First-principles data

1. conversion of adsorbed CH3C and adsorbed oxygen into adsorbed CH2C and adsorbed OH on Mo(321): RPBE//rev-vdW-DF2 activation barrier from the separately adsorbed reactants 1.25 eV